Calculated properties

Calculations on BaHfO2 (R3m) with PBEsol (remark: doubtful) yield a density of states N(E) averaged over approximately E$_F$ ± 0.2 eV of 0.252 states/eV per atom.
Calculations on the hafnium titanium niobium nitride HfTiNb$_2$N$_4$ (Pmm2, No. 25) with PW91 yield a density of states N(E) averaged over approximately E$_F$ ± 0.2 eV of 0.451 states/eV per atom.
Calculations on Zr$_3$CN$_2$ (P-3m1, No. 164) ((11-20) plane strained biaxially by +1.5%) with PBE yield a density of states N(E) averaged over approximately E$_F$ ± 0.2 eV of 0.316 states/eV per atom.
With PBE, we obtain for Ta5W3 (Im-3m) a density of states N(E) averaged over approximately E$_F$ ± 0.2 eV of 0.939 states/eV per atom.
Calculations on ZrIr4Zn (F-43m) (at 3 GPa) with LDA yield a density of states N(E) averaged over approximately E$_F$ ± 0.2 eV of 0.782 states/eV per atom.
With r²SCAN, we obtain for ScNbC2 (R-3m) a density of states N(E) averaged over approximately E$_F$ ± 0.2 eV of 0.138 states/eV per atom.
With PBE, we obtain for Pt4Co2Ge3 (Amm2) a density of states N(E) averaged over approximately E$_F$ ± 0.2 eV of 0.656 states/eV per atom, a spin polarization around the Fermi energy of -42.36 % and a maximum local spin moment of 0.798 μ_B.
Calculations on the tungsten niobium sulfide WNbS$_4$ (P-6m2, No. 187) (constrained to the WReS$_4$ lattice) with PBE+D3(BJ) yield a density of states N(E) averaged over approximately E$_F$ ± 0.2 eV of 0.406 states/eV per atom.